DFT results

1. tetragonal Ga2Te5 in I4/m, No. 87, (001) biaxial strain, ε = -2.4%: PET-MAD-S 1.6 (machine-learned potential) strain energy per atom 4.660 meV/atom, avg. in-plane stress (+ = tension) -1.053 GPa
2. rhombohedral CdZn6S7 in R3m, No. 160, strained +3.6% in shear between [11-20] and [0001]: PET-OMat-S (machine-learned potential) strain energy per atom 2.286 meV/atom, stress in shear 0.967 GPa
3. monoclinic Mg2Cd2Hg2TeS5 in C2, No. 5, -3% uniaxial deformation along [010]: DFT-r2SCAN strain energy per atom 1.629 meV/atom, uniaxial stress (tension positive) -0.628 GPa
4. rutile TiO2 in P42/mnm, +1.8% shear strain between [110] and [001]: DFT-r2SCAN strain energy per atom 1.346 meV/atom, stress in shear 2.305 GPa
5. CaAlGa3O7 in P1, -1% uniaxial strain along [010]: CHGNet 0.3.0 (machine-learned potential) strain energy per atom 0.244 meV/atom, uniaxial stress (tension positive) -0.580 GPa
6. rhombohedral In3GaS3Se3 in R3, No. 146, (0001) biaxial strain, ε = -2%: DFT-PBEsol strain energy per atom 8.270 meV/atom, avg. in-plane stress (+ = tension) -2.985 GPa
7. 2H-WTe2 in P63/mmc, No. 194, uniaxial strain ∥ [0001]: +2%, transverse dimensions constant: rev-vdW-DF2 strain energy per atom 1.238 meV/atom, uniaxial stress (tension positive) 0.781 GPa
8. HfZrPtSe6 in P3m1, +2.25% shear strain between [11-20] and [1-100]: r2SCAN+D3(BJ) strain energy per atom 1.981 meV/atom, stress in shear 1.171 GPa
9. Ge3Si6C in Cm, +3% uniaxial strain along [001], other dimensions held: r2SCAN+rVV10 strain energy per atom 11.35 meV/atom, uniaxial stress (tension positive) 6.342 GPa
10. trigonal ordered In0.25Ga0.75P in P3m1, No. 156, (10-10) biaxial strain, ε = -2.4%: GFN1-xTB (tight binding) strain energy per atom 12.45 meV/atom, avg. in-plane stress (+ = tension) -3.675 GPa
11. orthorhombic Mg4ZnS2Se3 in Imm2, No. 44, (001) biaxial strain, ε = -1.5%: DFT-r2SCAN strain energy per atom 1.965 meV/atom, avg. in-plane stress (+ = tension) -0.887 GPa
12. orthorhombic ordered Hf0.5Zr0.5O2 in Pmn21, No. 31, uniaxial strain ∥ [100]: +3%, transverse dimensions constant: DFT-PBEsol strain energy per atom 9.000 meV/atom, uniaxial stress (tension positive) 9.307 GPa
13. Cs2K2Mg4SbAs3 in I4mm, +1.5% biaxial strain in the (001) plane: mBEEF strain energy per atom 2.255 meV/atom, avg. in-plane stress (+ = tension) 0.785 GPa
14. NiAs-type AlAs in P63/mmc, No. 194, +1% uniaxial deformation along [0001]: GFN1-xTB (tight binding) (remark: doubtful: it relaxed to a cell whose proportions differ from the given one's by over 8%) strain energy per atom 0.881 meV/atom, uniaxial stress (tension positive) 1.276 GPa
15. zinc-blende Si0.5Ge0.5 in F-43m, No. 216, +0.5% uniaxial deformation along [110]: DFT-r2SCAN strain energy per atom 0.229 meV/atom, uniaxial stress (tension positive) 0.790 GPa
16. CaO in P63/mmc, +1.5% biaxial strain in the (0001) plane, other dimensions held: rigid-ion Morse (force field) strain energy per atom 4.845 meV/atom, avg. in-plane stress (+ = tension) 3.636 GPa